Within r2SCAN+rVV10, AsTeO₄Br (P2₁/m) is found to have a crystallographic density D_x of 4.69 g/cc, a decomposition energy ΔE_d (compound minus competing phases) of 36 meV per atom and an E_coh per atom of 3.67 eV atom⁻¹.